- tetragonal WSi₂, -1.2% strain applied along the [001] axis: PBE calculated E_gap 0.00 eV [lab value: WSi2 (hexagonal, P6222): band gap = 0.4 eV (film, from temperature dependence of resistivity, resistivity versus temperature)]
- GeSi7C8 (P3m1), -0.75% uniaxial strain along [0001]: PBE+D3(BJ) calculated E_gap 1.98 eV